First-principles data

Formula & Case & Theory & Remark & Transition level above valence band of 4H-SiC (0/-1) [eV] \\
\hline
Si dangling bond (backed by three C) with added O near the interface of nitrided SiO2 on the polar faces of 4H-SiC & 0.7 Å deep on the 4H-SiC side of interface 1, nitrided SiO$_{2}$/Si-face 4H-SiC(0001) & HSE06 & one site in one model; one charge is only metastable; a lower structure may be missing; the passivant also bonds to other atoms; this method missed its lab check & -0.30 \\